Within PBE0-D3(BJ)//ωB97X-D3(BJ), the gas-phase dissociative electron attachment e⁻ + Mo(PhEt)(CO)3 → Mo(CO)3⁻ + PhEt (PhEt: ethylbenzene) (remark: not checked against measurements) is found to have a thermodynamic threshold (T = 0 K) of 1.41 eV.
Within r2SCAN-D4//ωB97X-D3(BJ), gas-phase dissociative attachment (e + Ti(SiH₃)₄ → SiH₃ + Ti(SiH₃)₃⁻) (remark: not checked against measurements) is found to have a thermodynamic threshold (T = 0 K) of -0.72 eV.
the gas-phase dissociative ionization e⁻ + GaMe(OEt) → Ga(OEt)⁺ + CH3 + 2 e⁻ was studied in r2SCAN-D4//ωB97X-D3(BJ) (remark: not checked against measurements), where its thermodynamic threshold (T = 0 K) equals 9.70 eV.
Within ωB97M-V//ωB97X-D3(BJ), the dissociative attachment of a free electron to LaCl₂I (gas phase, products LaClI⁻ and Cl) (remark: not checked against measurements) is found to have a thermodynamic threshold (T = 0 K) of 3.98 eV.
Within ωB97M-V//ωB97X-D3(BJ), the dissociative attachment of a free electron to PbO₂ (gas phase, products PbO⁻ and O) (remark: not checked against measurements) is found to have a thermodynamic threshold (T = 0 K) of 0.77 eV.
Within ωB97M-V//ωB97X-D3(BJ), the gas-phase dissociative ionization e⁻ + MnMe(CO)2 → Mn(CO)2 + CH3⁺ + 2 e⁻ (remark: not checked against measurements) is found to have a thermodynamic threshold (T = 0 K) of 12.19 eV.
Mo(CO)₂(PF₃)⁻ formation from gaseous Mo(CO)₃(PF₃) by electron-induced dipolar dissociation with loss of CO⁺ was studied in r2SCAN-D4//ωB97X-D3(BJ) (remark: not checked against measurements), where its thermodynamic threshold (T = 0 K) equals 14.08 eV.
the gas-phase ion-pair formation e⁻ + SbMe2(SMe) → SbMe(SMe)⁺ + CH3⁻ + e⁻ was studied in PBE0-D3(BJ)//ωB97X-D3(BJ) (remark: not checked against measurements), where its thermodynamic threshold (T = 0 K) equals 9.42 eV.
the gas-phase ion-pair formation e⁻ + TaCl4(NHMe) → TaCl4⁻ + NHMe⁺ (rearranged) + e⁻ was studied in PBE0-D3(BJ)//ωB97X-D3(BJ) (remark: not checked against measurements; a ground state's spin is unsure), where its thermodynamic threshold (T = 0 K) equals 7.67 eV.
the gas-phase dissociative ionization e⁻ + SnH2Br → SnHBr⁺ + H + 2 e⁻ was studied in ωB97M-V//ωB97X-D3(BJ) (remark: not checked against measurements), where its thermodynamic threshold (T = 0 K) equals 10.54 eV.
dissociative ionization of gaseous MoO(NH₂)₂ to MoO(NH₂)⁺ + NH₂ + 2e⁻ by electron impact was studied in ωB97M-V//ωB97X-D3(BJ) (remark: not checked against measurements; a ground state's spin is unsure), where its thermodynamic threshold (T = 0 K) equals 11.24 eV.
dissociative ionization of gaseous PtBr₃ into PtBr₂ + Br⁺ + 2 e⁻ by electron impact was studied in CCSD(T)//ωB97X-D3(BJ) (remark: not checked against measurements), where its thermodynamic threshold (T = 0 K) equals 13.19 eV.
Within CCSD(T)//ωB97X-D3(BJ), the gas-phase dissociative electron attachment e⁻ + VMe2 → VMe + CH3⁻ (remark: not checked against measurements) is found to have a thermodynamic threshold (T = 0 K) of 2.49 eV.
Within PBE0-D3(BJ)//ωB97X-D3(BJ), gas-phase dissociative attachment (e + SiF₂(SH) → SH + SiF₂⁻) (remark: not checked against measurements) is found to have a thermodynamic threshold (T = 0 K) of 1.50 eV.
Within B2GP-PLYP-D3(BJ)//ωB97X-D3(BJ), the gas-phase ion-pair formation e⁻ + hfac → CF3CCHC(O)CF3⁺ (rearranged) + O⁻ + e⁻ (parent molecule: the neutral radical of the hexafluoroacetylacetonato ligand) (remark: not checked against measurements) is found to have a thermodynamic threshold (T = 0 K) of 12.20 eV.
the gas-phase ion-pair formation e⁻ + Ga(MeCp)Me → GaMe⁺ + MeCp⁻ + e⁻ was studied in B2GP-PLYP-D3(BJ)//ωB97X-D3(BJ) (remark: not checked against measurements), where its thermodynamic threshold (T = 0 K) equals 7.38 eV.
electron-impact polar dissociation of OsI gas to I⁻ + Os⁺ was studied in r2SCAN-D4//ωB97X-D3(BJ) (remark: not checked against measurements; includes a large, rough spin-orbit shift; an electronic state is unsure), where its thermodynamic threshold (T = 0 K) equals 8.01 eV.
the dissociative attachment of a free electron to GeFCl₃ (gas phase, products GeFCl₂⁻ and Cl) was studied in PBE0-D3(BJ)//ωB97X-D3(BJ) (remark: not checked against measurements), where its thermodynamic threshold (T = 0 K) equals 0.07 eV.
Within ωB97M-V//ωB97X-D3(BJ), the gas-phase dissociative electron attachment e⁻ + W(CO)5(OH2) → W(CO)5⁻ + H2O (remark: not checked against measurements) is found to have a thermodynamic threshold (T = 0 K) of -1.18 eV.
the gas-phase dissociative ionization e⁻ + RuCp(SiH3)(CO)2 → Ru(SiH3)(CO)2⁺ (rearranged) + Cp + 2 e⁻ was studied in r2SCAN-D4//ωB97X-D3(BJ) (remark: not checked against measurements), where its thermodynamic threshold (T = 0 K) equals 11.64 eV.
Within B2GP-PLYP-D3(BJ)//ωB97X-D3(BJ), the electron-induced dipolar dissociation of gaseous SbCl₂(SH) into Cl⁻ and SbCl(SH)⁺ (remark: not checked against measurements) is found to have a thermodynamic threshold (T = 0 K) of 7.52 eV.
Within ωB97M-V//ωB97X-D3(BJ), the gas-phase ion-pair formation e⁻ + SiMe3(StBu) → SiMe3⁺ + StBu⁻ + e⁻ (remark: not checked against measurements) is found to have a thermodynamic threshold (T = 0 K) of 7.93 eV.
dissociative electron capture by gaseous CrI₂ to give CrI + I⁻ was studied in PBE0-D3(BJ)//ωB97X-D3(BJ) (remark: not checked against measurements), where its thermodynamic threshold (T = 0 K) equals -0.53 eV.
the gas-phase dissociative electron attachment e⁻ + Me2O → OCH3 + CH3⁻ (parent molecule: dimethyl ether) was studied in r2SCAN-D4//ωB97X-D3(BJ) (remark: not checked against measurements), where its thermodynamic threshold (T = 0 K) equals 3.27 eV.